Calculated properties

With LAK, we obtain for the rocksalt lithium iodide(001) surface (14.8 Å thick film) an IP of 6.29 eV. As measured, LiI (Fm-3m) has an ionisation energy of 7.3 eV (photoemission threshold).